Compound, Case, Functional, Remark, Mean initial-state ΔEB(O 1s) relative to the same atoms with no defect [eV]
low-density amorphous InGaZnO4 (5.24 g/cm³), "10 non-hydroxyl O atoms (those within 4 Å of the defect) at interstitial H (charge -1; as a hydroxyl; nearest metals Ga at 2.6 Å, In at 2.7 Å, In at 2.7 Å, In at 2.9 Å and Zn at 3.0 Å)", DFT (r2SCAN), "not checked against measurements; a learned potential made the glass; metals trap two of the electrons, and in HSE06 such forms are almost never as stable as charge +1; includes a lasting rearrangement of the glass; without the cell's charged background, about 0.2 eV higher per unit of positive charge", -0.06